Compound, Space group, System, Theory, Remark, "On-site force constant (stiffest axis, with all other atoms held) [eV/Å²]", "On-site force constant (middle axis, with all other atoms held) [eV/Å²]", "On-site force constant (softest axis, with all other atoms held) [eV/Å²]"
α-Al2O3, "R-3c, #167", "C substitutional on O next to a N substitutional on O, charge +1, C1 symmetry, atom: the defect's C, with 1 N, 3 Al and 1 O as neighbours", r2SCAN, the ground state's spin is unsure, 40.9, 18.7, 12.2